| Formula | Case | Theory | Result |
|---|---|---|---|
| unpassivated, adsorbate-free Ge(001) surface, 2×1 | reaction Si3H8(g) → SiH(SiH3)2* + H* (dissociative adsorption) at neighbouring atoms of two dimers in one row (bare Ge and bare Ge), A = 2.56 nm² per surface cell | r2SCAN+rVV10 | Si-Ge bond length of the newly formed bond in the product 2.38 Å; H-Ge bond length of the newly formed bond in the product 1.54 Å |
| otherwise H-terminated Si(001)-(2×1) | reaction SiH2Cl2(g) → SiH2Cl* + Cl* (dissociative adsorption) at the two atoms of one dimer (bare Ge and bare Ge), A = 2.36 nm² per surface cell | r2SCAN+rVV10 | Si-Ge bond length of the newly formed bond in the product 2.37 Å; Cl-Ge bond length of the newly formed bond in the product 2.19 Å |